DFT results

1. KFe(SO4)2 (P-3): r2SCAN+U separation of the two highest valence bands in the VBM spin channel 0.00 eV